ZnMn2GaO6 [P1, triclinic], T = 300 K | r²SCAN+U | cutoff frequency for 50% of the phonon heat transport 67 cm^-1 | cutoff frequency for 90% of the phonon heat transport 183 cm^-1
BaVN2 [Cmce, orthorhombic], T = 600 K | r2SCAN | cutoff frequency for 50% of the phonon heat transport 73 cm^-1 | cutoff frequency for 90% of the phonon heat transport 369 cm^-1
SrLaZnRuO6 [Pc, monoclinic], T = 600 K | r2SCAN | cutoff frequency for 50% of the phonon heat transport 50 cm^-1 | cutoff frequency for 90% of the phonon heat transport 205 cm^-1
Ca6S5 [C2/m], at 600 K | r²SCAN+rVV10 | cutoff frequency for 50% of the phonon heat transport 82 cm^-1 | cutoff frequency for 90% of the phonon heat transport 180 cm^-1
MgV2O6 [C2/m, monoclinic], T = 300 K | r2SCAN | cutoff frequency for 50% of the phonon heat transport 112 cm^-1 | cutoff frequency for 90% of the phonon heat transport 627 cm^-1
La6FeGe2S14 [P3, trigonal], T = 300 K | r2SCAN | cutoff frequency for 50% of the phonon heat transport 36 cm^-1 | cutoff frequency for 90% of the phonon heat transport 76 cm^-1
Ni2PdF6 [P-31m, trigonal], T = 300 K | r²SCAN+U | cutoff frequency for 50% of the phonon heat transport 65 cm^-1 | cutoff frequency for 90% of the phonon heat transport 157 cm^-1
Y2MnPdO6 [P21/c, monoclinic], T = 300 K | r²SCAN+U | cutoff frequency for 50% of the phonon heat transport 63 cm^-1 | cutoff frequency for 90% of the phonon heat transport 188 cm^-1
BaLa2S4 [I-42d, tetragonal], T = 300 K | r²SCAN+rVV10 | cutoff frequency for 50% of the phonon heat transport 41 cm^-1 | cutoff frequency for 90% of the phonon heat transport 108 cm^-1
CuPtGaO4 [Imma], at 600 K | r2SCAN | cutoff frequency for 50% of the phonon heat transport 53 cm^-1 | cutoff frequency for 90% of the phonon heat transport 224 cm^-1
LaInO3 [P63cm], at 600 K | r2SCAN | cutoff frequency for 50% of the phonon heat transport 46 cm^-1 | cutoff frequency for 90% of the phonon heat transport 115 cm^-1
AlVMoO7 [Pnma, orthorhombic], T = 600 K | r2SCAN | cutoff frequency for 50% of the phonon heat transport 95 cm^-1 | cutoff frequency for 90% of the phonon heat transport 568 cm^-1
GaSbO3 [R-3], at 300 K | r²SCAN+rVV10 | cutoff frequency for 50% of the phonon heat transport 44 cm^-1 | cutoff frequency for 90% of the phonon heat transport 131 cm^-1
RbDy(SO4)2 [Pnna], at 600 K | r2SCAN | cutoff frequency for 50% of the phonon heat transport 48 cm^-1 | cutoff frequency for 90% of the phonon heat transport 153 cm^-1
L12 NbRu3, T = 600 K | r2SCAN | cutoff frequency for 50% of the phonon heat transport 129 cm^-1 | cutoff frequency for 90% of the phonon heat transport 169 cm^-1
EuClF [P4/nmm], at 600 K | r2SCAN | cutoff frequency for 50% of the phonon heat transport 55 cm^-1 | cutoff frequency for 90% of the phonon heat transport 231 cm^-1
Sr2CaPtO6 [P21/c, monoclinic], T = 600 K | r2SCAN | cutoff frequency for 50% of the phonon heat transport 53 cm^-1 | cutoff frequency for 90% of the phonon heat transport 142 cm^-1
AuRhS2 [C2/c, monoclinic], T = 300 K | r2SCAN | cutoff frequency for 50% of the phonon heat transport 77 cm^-1 | cutoff frequency for 90% of the phonon heat transport 176 cm^-1
CaNbSi2O7 [C2, monoclinic], T = 600 K | r2SCAN | cutoff frequency for 50% of the phonon heat transport 92 cm^-1 | cutoff frequency for 90% of the phonon heat transport 463 cm^-1
TiRuRhAl [F-43m, cubic], T = 300 K | r2SCAN | cutoff frequency for 50% of the phonon heat transport 126 cm^-1 | cutoff frequency for 90% of the phonon heat transport 224 cm^-1
Y5AgSe8 [F-43m, cubic], T = 300 K | r²SCAN+rVV10 | cutoff frequency for 50% of the phonon heat transport 25 cm^-1 | cutoff frequency for 90% of the phonon heat transport 90 cm^-1
MgHg2CdTe4 [I-42m, tetragonal], T = 300 K | r²SCAN+rVV10 | cutoff frequency for 50% of the phonon heat transport 19 cm^-1 | cutoff frequency for 90% of the phonon heat transport 64 cm^-1
Ge(PO4)F [Pnma, orthorhombic], T = 600 K | r2SCAN | cutoff frequency for 50% of the phonon heat transport 87 cm^-1 | cutoff frequency for 90% of the phonon heat transport 321 cm^-1
IrS4 [P21/c, monoclinic], T = 300 K | r²SCAN+rVV10 | cutoff frequency for 50% of the phonon heat transport 43 cm^-1 | cutoff frequency for 90% of the phonon heat transport 98 cm^-1
LiCo2O4 [P2/m, monoclinic], T = 600 K | r²SCAN+U | cutoff frequency for 50% of the phonon heat transport 174 cm^-1 | cutoff frequency for 90% of the phonon heat transport 467 cm^-1
CaSn4Te5 [Immm, orthorhombic], T = 300 K | r²SCAN+rVV10 | cutoff frequency for 50% of the phonon heat transport 52 cm^-1 | cutoff frequency for 90% of the phonon heat transport 92 cm^-1
Fr2Ti2O5 [C2/m, monoclinic], T = 300 K | r²SCAN+U | cutoff frequency for 50% of the phonon heat transport 50 cm^-1 | cutoff frequency for 90% of the phonon heat transport 413 cm^-1
Sb2Te2S [R-3m], at 300 K | r²SCAN+rVV10 | cutoff frequency for 50% of the phonon heat transport 34 cm^-1 | cutoff frequency for 90% of the phonon heat transport 118 cm^-1
BaP4Te2 [Pnma, orthorhombic], T = 300 K | r²SCAN+rVV10 | cutoff frequency for 50% of the phonon heat transport 66 cm^-1 | cutoff frequency for 90% of the phonon heat transport 188 cm^-1
tetragonal LaVO4 [I41/amd, tetragonal], T = 300 K | r2SCAN | cutoff frequency for 50% of the phonon heat transport 60 cm^-1 | cutoff frequency for 90% of the phonon heat transport 162 cm^-1
RbLi6(BO3)2F [Pnma], at 300 K | r2SCAN | cutoff frequency for 50% of the phonon heat transport 78 cm^-1 | cutoff frequency for 90% of the phonon heat transport 271 cm^-1
Gd2ZrO5 [Cmcm, orthorhombic], T = 300 K | r2SCAN | cutoff frequency for 50% of the phonon heat transport 55 cm^-1 | cutoff frequency for 90% of the phonon heat transport 171 cm^-1